Ti2AlAgO6 (Pbam); DFT-r2SCAN; total magnetic moment per atom: 0.00 Bohr magnetons per atom